Computed values

| formula | symmetry | method | mean density of states in a window of roughly ±0.2 eV centred on EF [states/eV per atom] |
|---|---|---|---|
| ZnMg2 | I4/mcm | DFT-LDA | 0.361 |